Calculated properties

Mg4Ag2Ga3 [No. 12] by r2SCAN meta-GGA → calculated band-gap energy 0.00 eV
Y2Fe5C4 [No. 69] by r2SCAN meta-GGA → calculated band-gap energy 0.00 eV
Ba2YGaO5 [No. 14] by HSE06 hybrid DFT → calculated band-gap energy 5.20 eV
Pa2PI2 [P-3m1] by HSE06 hybrid DFT → calculated band-gap energy 0.00 eV
Cs2GdErTe4 [No. 164] by HSE06 hybrid DFT (remark: 4f levels left out) → calculated band-gap energy 1.95 eV
Li2NdGdF8 [No. 82] by HSE06 hybrid DFT (remark: 4f levels left out) → calculated band-gap energy 9.96 eV
Rb3Cu2NiBr8 [P21/m] by HSE06 hybrid DFT → calculated band-gap energy 0.00 eV
CsNaCd3O4 [No. 8] by HSE06 hybrid DFT → calculated band-gap energy 1.97 eV